* CdHgZn₈Se₆Te₄ (C2): DFT (r2SCAN) effective mass of electrons 0.10 m_0